compound	symmetry	case	method	remark	defect formation energy [eV]
cesium rubidium hydride (CsRbH2)	R-3m, #166	neutral Rb-on-Cs antisite defect (RbCs), vs. pure elements, 28 atoms/cell	PBE	-	0.0
lanthanum yttrium tantalum oxide (LaYTa2O8)	C2, #5	neutral interstitial H (H_i), vs. pure elements, 24 atoms/cell	PBE	doubtful: it includes the strain energy of another functional's geometry	2.1
CdZnSeTe	P3m1, #156	neutral Cd-on-Te antisite defect (CdTe), vs. pure elements, 36 atoms/cell	PBE+D3(BJ)	doubtful: it includes the strain energy of another functional's geometry	3.5
magnesia (MgO)	Fm-3m, #225	neutral interstitial F (F_i), Mg-rich limit, 54-atom supercell	PW91	doubtful: it includes the strain energy of another functional's geometry	2.8
CdHgZn2S4	P3m1	neutral Cd-on-Zn antisite (site 1 of 2), under +2.4% of biaxial strain in the (0001) plane, 32-atom cell, from the pure elements	AM05	doubtful: it includes the strain energy of another functional's geometry	0.1
rock-salt lithium fluoride	-	neutral Li interstitial (Li_i), Li-rich limit, 54-atom supercell	r2SCAN	doubtful: it includes the strain energy of another functional's geometry	5.1
gallium scandium nitride (Ga5ScN6)	R3, #146	neutral interstitial O (O_i), vs. pure elements, 24 atoms/cell	SevenNet-l3i5 (machine-learned potential)	-	0.9
Heusler LiAg2In	Fm-3m	neutral Li vacancy, 32-atom cell, from the pure elements	r2SCAN	-	1.5
Ti2VCN2	P3m1, #156	neutral vacant N site (Va_N) (next to 3 Ti and 3 V), vs. pure elements, 24 atoms/cell	PBEsol	-	1.9
silver copper oxide (AgCu7O4)	P2/m, #10	neutral vacant Cu site (VCu) (site 4 of 4), vs. pure elements, 24 atoms/cell	PET-OMAD-S+D3(BJ) (machine-learned potential)	-	0.6
silver tin diselenide (AgSnSe2)	R-3m, #166	neutral Se-on-Sn antisite defect (SeSn), vs. pure elements, 28 atoms/cell	PBEsol	doubtful: it includes the strain energy of another functional's geometry	1.7
calcium ruthenium germanide (CaRu2Ge2)	I4/mmm, #139	neutral vacant Ge site (VGe), vs. pure elements, 25 atoms/cell	PBE	-	3.6